1. Hf (space group Fm-3m), neutral C interstitial, 27-atom cell: r2SCAN density of states within about 0.4 eV of the Fermi energy 1.233 states/eV per atom
2. PtCu, film with its surfaces parallel to the (11-20) planes, about 10 Å thick ({110} on the underlying cubic axes), with Ag for the outermost Cu: PBEsol calculated band-gap energy 0.00 eV
3. 24R-SiC (space group R3m), indium dopant on a silicon site (site 7 of 8), 4.17% In: PBE cell length a 3.114 Å, c-axis lattice parameter 61.23 Å, mean distance between the dopant and its 4 nearest neighbours 2.149 Å, relative variation of the volume per atom 2.068 %
4. Zn2SeTe (space group P3m1): WC (remark: doubtful: it includes the strain energy of another functional's geometry) formation energy from the elements -0.50 eV per atom
5. zinc-blende GaN(1 1 0), 6.4 Å film: PBE0@PBE E_vac − E_CBM 3.53 eV; vs measured: GaN (P63mc): electron affinity = 4.1 eV
6. monoclinic InGaO3(0 0 1), 11.8 Å film: TPSS (remark: doubtful: it includes the strain energy of another functional's geometry) surface energy per unit area 1.37 J/m^2
7. monoclinic CaBrCl(1 1 0) (space group P2/m), 7.1 Å film: r2SCAN calculated band-gap energy 5.23 eV
8. orthorhombic TaW2(0 0 1) (space group Fmmm), 13.6 Å film: PBE WF 4.81 eV
9. cubic ordered Sn0.125Si0.875 (space group P-43m), neutral antisite tin on the silicon sublattice (next to 4 Si), 32-atom cell, Sn-rich: PET-OMat-S (machine-learned potential) E_form 0.48 eV
10. monoclinic ordered W0.5Mo0.5Te1.25S0.25Se0.5 (space group Cm), neutral fluorine interstitial, 24-atom cell, from the pure elements: rVV10 E_form -1.73 eV
11. orthorhombic SiCO4(1 1 0) (space group C222_1), 13.3 Å film: PBEsol E_vac − E_CBM 5.72 eV
12. tetragonal BaGa2 (space group P4/nmm), zinc dopant on a gallium site (site 2 of 2), 1 in 16: r2SCAN+D3(BJ)-ATM+SOC (remark: doubtful: it includes the strain energy of another functional's geometry) ΔE_sub 0.58 eV
13. W2GeSi3 (space group Cmmm), (010) surface, 7.9 Å film: PBEsol surface energy per unit area 2.38 J/m^2
14. hexagonal diamond Si (space group P63/mmc), (0001) surface, 9.5 Å film, hydrogen-capped: HSE06@PBE calculated direct band gap 2.078 eV; vs measured: bulk Si (diamond, Fd-3m): smallest direct gap = 3.45 eV (single crystal, onset of direct transitions)
15. trigonal HgTiN2(11-20) (space group P3m1), 5.1 Å film: HSE06 E_vac − E_CBM 2.86 eV
16. β-Si3N4(0001), 5.8 Å film: PBE0@PBE valence band maximum below the vacuum level 7.46 eV
17. Co (space group Fm-3m), (110) surface, 9.8 Å film: MACE-MPA-0 (machine-learned potential) surface energy per unit area 2.62 J/m^2; vs measured: Co (Fm-3m): mean surface energy = 2.282 J/m² (high temperature, near melting point)
18. PtSeS, atomically thin sheet: PBEsol ⟨dNN⟩ 2.414 Å, thickness between the outermost atoms 2.751 Å, cell length a 3.608 Å, lattice parameter b 6.253 Å, average bond length from S to its 3 closest atoms 2.381 Å, average bond length from Se to its 3 closest atoms 2.497 Å
19. Hg2As3I (space group C2/c), (001) surface, 16.6 Å film: PBE WF 4.38 eV
20. tetragonal SnF2(0 0 1) (space group P4_12_12), 6.4 Å film: PBE calculated direct band gap 3.150 eV
21. rhombohedral TiAlO3 (space group R3c): PBE atomic volume 9.7 A^3/atom
22. InGaAlP3 (space group P3m1), (11-20) surface, 7.9 Å film: rSCAN E_vac − E_CBM 4.16 eV
23. rhombohedral GaAlSbBi (space group R3m): PBE (remark: doubtful) GH 22.92 GPa, E_VRH 58.04 GPa, C11 74.81 GPa, C12 27.86 GPa, C13 20.94 GPa, C33 83.15 GPa
24. rhombohedral GeSb2Se2Te2 (space group R-3m), neutral antisite selenium on the tellurium sublattice, 28-atom cell, from the pure elements: r2SCAN (remark: doubtful: the cells may differ in a second way, such as a distortion that only some of them made, so their differences needn't come from the stated change) E_form -0.06 eV